Q: What does BLYP give for In3Sc2Au2Zn (space group P-4m2, no. 115)?
A: The density of electronic states g(E) within roughly 0.2 eV on either side of the Fermi level is 0.434 states/eV per atom.

Task: estimate the PBEsol result for FeAlGe (space group P4/nmm, no. 129).
Answer: density of electronic states g(E) within roughly 0.2 eV on either side of the Fermi level 0.642 states/eV per atom, isotropic shear modulus μ (Hill approximation) 78.16 GPa, Young's modulus (Voigt–Reuss–Hill average) 198.3 GPa, C11 255.1 GPa, C12 53.45 GPa and C13 97.58 GPa

Q: What does HSE06 give for Y2PtCd (space group Fm-3m)?
A: The density of electronic states g(E) within roughly 0.2 eV on either side of the Fermi level is 0.430 states/eV per atom and the average electron speed at the Fermi level is 6.407 10⁵ m/s.

Task: estimate the WC result for Mg2PtPd (space group Cmmm, no. 65).
Answer: density of electronic states g(E) within roughly 0.2 eV on either side of the Fermi level 0.230 states/eV per atom and average electron speed at the Fermi level 9.888 10⁵ m/s

Task: estimate the rev-vdW-DF2 result for RuB (space group I41md).
Answer: density of electronic states g(E) within roughly 0.2 eV on either side of the Fermi level 0.660 states/eV per atom and average electron speed at the Fermi level 3.070 10⁵ m/s

Q: What does PBEsol give for HfIr2Zn (space group Fm-3m, no. 225)?
A: The density of electronic states g(E) within roughly 0.2 eV on either side of the Fermi level is 0.110 states/eV per atom, the unscreened plasma energy averaged over polarisation directions is 2.493 eV and the direction-averaged ρλ is 56.58 10⁻¹⁶ Ω m².

Task: estimate the LDA result for Hf2SnN (space group R-3m, no. 166) (cell parameters taken from Ti2SnN).
Answer: density of electronic states g(E) within roughly 0.2 eV on either side of the Fermi level 0.403 states/eV per atom and average electron speed at the Fermi level 6.582 10⁵ m/s

Q: What does HISS give for Pt3Ni2Au (space group P4/mmm, no. 123)?
A: The density of electronic states g(E) within roughly 0.2 eV on either side of the Fermi level is 0.305 states/eV per atom, the spin polarisation of the electronic states near the Fermi level is -22.10 % and the maximum local spin moment is 1.445 μ_B.

Q: What does OFR2 give for W2Al (space group I4/mmm, no. 139) (cell parameters taken from V2Al)?
A: The density of electronic states g(E) within roughly 0.2 eV on either side of the Fermi level is 0.816 states/eV per atom and the average electron speed at the Fermi level is 3.406 10⁵ m/s.

Task: estimate the LDA (VWN) result for Ti3In (space group Pmmn, no. 59).
Answer: density of electronic states g(E) within roughly 0.2 eV on either side of the Fermi level 0.966 states/eV per atom

Q: What does r2SCAN give for CoCu (space group Amm2, no. 38)?
A: The density of electronic states g(E) within roughly 0.2 eV on either side of the Fermi level is 0.660 states/eV per atom, the spin polarisation of the electronic states near the Fermi level is -53.43 % and the maximum local spin moment is 1.942 μ_B.

Q: What does PBEsol give for NiCdGa (space group Amm2, no. 38)?
A: The density of electronic states g(E) within roughly 0.2 eV on either side of the Fermi level is 0.437 states/eV per atom, the isotropic shear modulus μ (Hill approximation) is 44.78 GPa, the Young's modulus (Voigt–Reuss–Hill average) is 117.3 GPa, the Poisson's ratio ν_H in the Hill approximation is 0.309, the polycrystalline longitudinal elastic wave velocity v_l is 4.506 km/s and the polycrystalline shear wave velocity is 2.367 km/s.

Q: What does r2SCAN give for CdSnO2 (space group I-42d)?
A: The density of electronic states g(E) within roughly 0.2 eV on either side of the Fermi level is 0.123 states/eV per atom.

Q: What does HSE06 give for NbTi3C2Si2 (space group Pmm2, no. 25)?
A: The density of electronic states g(E) within roughly 0.2 eV on either side of the Fermi level is 0.376 states/eV per atom.

Q: What does SCAN+rVV10 give for MoSi2-type AlAu2?
A: The density of electronic states g(E) within roughly 0.2 eV on either side of the Fermi level is 0.224 states/eV per atom and the average electron speed at the Fermi level is 11.93 10⁵ m/s.

Task: estimate the HSE06 result for LaLuZrGa2 (space group I-4m2, no. 119) (P = 4 GPa).
Answer: density of electronic states g(E) within roughly 0.2 eV on either side of the Fermi level 0.811 states/eV per atom